r2SCAN+D4 gives GeSe (R-3m, rhombohedral) a formation energy of -0.2 eV/atom. In the lab, GeSe (Pnma) shows a formation enthalpy of -50.3 kJ/mol (298.15 K). r²SCAN gives Ga3BiO6 (Cmc2_1, orthorhombic) a formation energy of -1.9 eV/atom. r2SCAN+U+rVV10 predicts that FeGeF7 (P2/m, monoclinic) has a formation energy of -2.6 eV/atom. r2SCAN+rVV10 predicts that MgGeSb2 (I-42d, tetragonal) has a formation energy of -0.1 eV/atom. r2SCAN+rVV10 gives SnSc2Au2S4 (C2/m, monoclinic) a formation energy of -1.3 eV/atom. r2SCAN+rVV10 gives VPbCsSe4 (Pnma, orthorhombic) a formation energy of -0.9 eV/atom. r²SCAN predicts that NiTi5N (P4/mmm, tetragonal) has a formation energy of -0.6 eV/atom. r2SCAN+rVV10 gives AlHf6P2 (P2_1/c, monoclinic) a formation energy of -0.9 eV/atom.